When NbTaN (P3m1, no. 156) is calculated with revPBE, the density of states within about 0.2 eV of the Fermi level is 0.407 states/eV per atom and the mean Fermi velocity is 6.160 10⁵ m/s.